First-principles data

- PuIr3B2 (P6/mmm): DFT (r2SCAN) quadrupole coupling size (B) 0.202 MHz, highest NQR line (B) 0.101 MHz
- CoAlOsO6 (P-31c): r²SCAN+U quadrupole coupling size (Al) 0.416 MHz, highest NQR line (Al) 0.125 MHz, field gradient Vzz (Os) 13.5 ×10²¹ V/m², field gradient's asymmetry (Os) 0.00, quadrupole coupling size (Os) 280 MHz, highest NQR line (Os) 140 MHz
- Ni2IrZn8 (C2/m): DFT (r2SCAN) quadrupole coupling size (Ir) 208 MHz, highest NQR line (Ir) 104 MHz
- SrAu2In5 (Immm): DFT (r2SCAN) quadrupole coupling size (Au) 104 MHz, highest NQR line (Au) 56.2 MHz
- Eu2Ir2GeC (Immm): DFT (r2SCAN) quadrupole coupling size (Ir) 891 MHz, highest NQR line (Ir) 475 MHz
- ordered Ba0.25Ca0.75Au (P4/mmm): DFT (r2SCAN) quadrupole coupling size (Au) 99.7 MHz, highest NQR line (Au) 51.8 MHz
- Ti2IrPdCu2Al2 (P-4m2): DFT (r2SCAN) quadrupole coupling size (Ir) 43.8 MHz, highest NQR line (Ir) 21.9 MHz
- MgAuZn2 (I-4m2): DFT (r2SCAN) quadrupole coupling size (Au) 62.6 MHz, highest NQR line (Au) 31.3 MHz
- CoIr (R-3m): DFT (r2SCAN) quadrupole coupling size (Ir) 191 MHz, highest NQR line (Ir) 95.6 MHz
- ScNiPt2 (I4/mmm): DFT (r2SCAN) quadrupole coupling size (Ni) 37.0 MHz, highest NQR line (Ni) 19.9 MHz, field gradient Vzz (Pt) 21.5 ×10²¹ V/m², field gradient's asymmetry (Pt) 0.09
- Sc2Ru3Ir (P63/mmc): DFT (r2SCAN) quadrupole coupling size (Ru) 18.2 MHz, highest NQR line (Ru) 5.33 MHz, field gradient Vzz (Ir) -16.0 ×10²¹ V/m², field gradient's asymmetry (Ir) 0.00, quadrupole coupling size (Ir) 316 MHz, highest NQR line (Ir) 158 MHz
- La2IrIn (P4/mmm): DFT (r2SCAN) quadrupole coupling size (Ir) 141 MHz, highest NQR line (Ir) 70.6 MHz
- La2IrZnC (P4/mmm): DFT (r2SCAN) quadrupole coupling size (Ir) 1378 MHz, highest NQR line (Ir) 689 MHz
- Co2Ir (Immm): DFT (r2SCAN) quadrupole coupling size (Ir) 173 MHz, highest NQR line (Ir) 89.8 MHz
- BaAuGa3 (Cmcm): DFT (r2SCAN) quadrupole coupling size (Au) 200 MHz, highest NQR line (Au) 101 MHz
- Ca2Pd3AuAs4 (P-4m2): DFT (r2SCAN) quadrupole coupling size (Au) 11.4 MHz, highest NQR line (Au) 5.69 MHz
- La3MgIr2 (Ibam): DFT (r2SCAN) quadrupole coupling size (Ir) 430 MHz, highest NQR line (Ir) 237 MHz
- LaIrPdP2 (P4/nmm): DFT (r2SCAN) quadrupole coupling size (Ir) 145 MHz, highest NQR line (Ir) 72.5 MHz
- SrIrPdSn2 (P4/nmm): DFT (r2SCAN) quadrupole coupling size (Ir) 39.0 MHz, highest NQR line (Ir) 19.5 MHz
- CaIrIn4 (Cmcm): DFT (r2SCAN) quadrupole coupling size (Ir) 133 MHz, highest NQR line (Ir) 75.3 MHz
- La3Mg3Pt2Au (P-62m): DFT (r2SCAN) quadrupole coupling size (Au) 78.0 MHz, highest NQR line (Au) 39.0 MHz
- Ca2HgTe4O10Cl2 (P-1): DFT (r2SCAN) quadrupole coupling size (Hg) 132 MHz, highest NQR line (Hg) 65.9 MHz
- BaAuIn6 (P4/mmm): DFT (r2SCAN) quadrupole coupling size (Au) 58.7 MHz, highest NQR line (Au) 29.3 MHz
- Mg2AuGe (Pmmn): DFT (r2SCAN) quadrupole coupling size (Au) 11.0 MHz, highest NQR line (Au) 5.53 MHz
- Pd3CuAu (C2/c): DFT (r2SCAN) quadrupole coupling size (Au) 69.5 MHz, highest NQR line (Au) 35.4 MHz
- Sc4CoIr2 (R-3m): DFT (r2SCAN) quadrupole coupling size (Ir) 14.8 MHz, highest NQR line (Ir) 7.80 MHz
- BiAuO3 (Cmcm): DFT (r2SCAN) quadrupole coupling size (Au) 180 MHz, highest NQR line (Au) 90.1 MHz
- LaIrPdSn2 (P21/m): DFT (r2SCAN) quadrupole coupling size (Ir) 13.1 MHz, highest NQR line (Ir) 6.59 MHz
- Sr2AuZn4Ge3 (P-4m2): DFT (r2SCAN) quadrupole coupling size (Au) 120 MHz, highest NQR line (Au) 59.9 MHz
- LaCeOs2P2O2 (P4mm): DFT (r2SCAN) quadrupole coupling size (Os) 499 MHz, highest NQR line (Os) 250 MHz, field gradient's asymmetry (O) 0.14
- HfZrAuC (R3m): DFT (r2SCAN) quadrupole coupling size (Zr) 1.01 MHz, highest NQR line (Zr) 0.303 MHz, field gradient Vzz (Au) -33.1 ×10²¹ V/m², field gradient's asymmetry (Au) 0.00, quadrupole coupling size (Au) 438 MHz, highest NQR line (Au) 219 MHz
- Nb2IrB2 (Immm): DFT (r2SCAN) quadrupole coupling size (Ir) 193 MHz, highest NQR line (Ir) 97.8 MHz, field gradient's asymmetry (B) 0.32